DFT results

compound & space group & case & functional & remark & result \\
\hline
CsKS3Zr & C2/c, #15 & chromium atom occupying a zirconium lattice site, defect formation energy minimized over growth conditions & r2SCAN+rVV10 with HSE06 band edges & further charges may be stable & formation energy with Fermi level at valence band top (charge +3) -0.20 eV; formation energy with Fermi level at valence band top (charge +2) -0.48 eV; formation energy with Fermi level at valence band top (charge +1) 0.15 eV; formation energy with Fermi level at valence band top (charge 0) 0.62 eV; formation energy with Fermi level at valence band top (charge -1) 2.36 eV; formation energy with Fermi level at valence band top (charge -2) 5.15 eV \\
Ag2GeS3 & Cmc21, #36 & self-localized hole & r2SCAN & no self-trapped carrier was found & trapping energy 0.00 eV \\